{"compound": "Ca2MgPbGe2", "space_group": "No. 115", "system": "P-4m2 ordered phase, 67% dissimilar pairs", "method": "GGA-PBE", "volume [Å³ per atom]": 28.9}
{"compound": "Cd3SeTe2", "space_group": "No. 156", "method": "Stillinger-Weber (force field)", "volume [Å³ per atom]": 31.8}
{"compound": "Hf2ZrSnSe8", "space_group": "No. 121", "method": "r²SCAN", "volume [Å³ per atom]": 24.2}
{"compound": "ordered Ge0.25Si0.75", "space_group": "No. 42", "method": "SevenNet-l3i5 (machine-learned potential)", "volume [Å³ per atom]": 22.3}